{"compound": "AgNiSO4F", "space_group": "P-1, #2", "method": "AM05", "remark": "doubtful", "computed maximum bandgap in the neighbourhood of the Fermi energy [eV]": 0.975}
{"compound": "Sn3Ge2SiN8", "space_group": "R3m", "system": "neutral N vacancy (site 3 of 4), 56-atom cell, from the pure elements", "method": "MACE-MPA-0 (machine-learned potential)", "defect formation energy [eV]": 1.9}
{"compound": "MnPd14Au", "space_group": "P4/mmm", "system": "Cu substituting for Pd (site 3 of 5), 1 in 28", "method": "HSE12s", "remark": "doubtful", "total spin moment ms of the cell [μB]": 18.66}
{"compound": "CuGaBr4", "space_group": "I-4", "system": "Cl substituting for Br, 1 in 20", "method": "MACE-MPA-0 (machine-learned potential)", "substitution energy [eV]": -0.3}
{"compound": "Pb6Se5", "space_group": "C2/m", "system": "(010) surface, 6.3 Å film", "method": "HISS", "remark": "doubtful: this k-mesh is coarse for a metal", "E_vac − E_CBM [eV]": 4.9}
{"compound": "Ti2Si3C5", "space_group": "I-4m2", "system": "Ta substituting for Ti, 1 in 10", "method": "r2SCAN+D3(BJ)", "substitution energy [eV]": 0.5}
{"compound": "Pt2NiSi4(10-11) slab", "space_group": "R-3m, #166", "system": "9.7 Å thick film", "method": "r2SCAN+rVV10", "surface formation energy [J m⁻²]": 1.4}
{"compound": "CsRbSb2S4", "space_group": "C2", "method": "optPBE-vdW", "mh* (harmonic average over directions) [mₑ]": 2.124}
{"compound": "LaPd4AlIn", "space_group": "I-4m2, #119", "method": "LDA", "D(E) averaged from about 0.4 eV below to about 0.4 eV above EF [states/eV per atom]": 0.439}
{"compound": "ordered InP0.75As0.25", "space_group": "P3m1, #156", "system": "germanium on the indium site (GeIn) (site 4 of 8), 1 out of 24", "method": "HSE06", "remark": "doubtful: the k-mesh, or the interpolation on it, may be too coarse", "total spin moment ms of the cell [μB]": 0.000, "maximum site-projected spin moment [μB]": 0.000}
{"compound": "In4P3Sb", "space_group": "P1", "system": "Sn substituting for In (site 1 of 8), 1 in 16", "method": "r2SCAN+rVV10", "remark": "doubtful", "total spin moment ms of the cell [μB]": 0.335, "maximum site-projected spin moment [μB]": 0.051}
{"compound": "NaAlPb2O6", "space_group": "R3, #146", "method": "WC", "remark": "doubtful: it includes the strain energy of another functional's geometry", "enthalpy of formation [eV/atom]": -1.6}
{"compound": "Nb9Mo7", "space_group": "Pm-3m, #221", "system": "lead on the molybdenum site (PbMo) (site 2 of 3), 1 out of 14", "method": "BEEF-vdW", "D(E) averaged from about 0.4 eV below to about 0.4 eV above EF [states/eV per atom]": 0.752}
{"compound": "AuRhO2(10-10) slab", "space_group": "P6_3/mmc, #194", "system": "8.0 Å thick film", "method": "r2SCAN+D3(BJ)", "ionization potential [eV]": 4.9}
{"compound": "Lu3HfN4", "space_group": "Cmmm", "method": "PBEsol", "mean atomic volume [A^3/atom]": 12}
{"compound": "CdCN2 (cadmium carbodiimide)", "space_group": "R-3m, #166", "system": "germanium on the carbon site (GeC), 1 out of 16", "method": "HSE06", "computed maximum bandgap in the neighbourhood of the Fermi energy [eV]": 2.866, "computed HOMO-LUMO energy gap ΔEHL [eV]": 2.866}